Calculated properties

At the TASK level, an O vacancy near the interface of amorphous HfO2 on amorphous SiO2 (5.5 Å into the amorphous HfO2 from interface 1, at a site bonded to 3 Hf) (remark: one site in one model; shallow levels aren't counted; a lower structure may be missing) shows a preferred charge state for a Fermi level at the valence band top of amorphous HfO2 of 2 e and a most stable charge state when EF lies at the CBM of a-HfO2 of 0.00 e.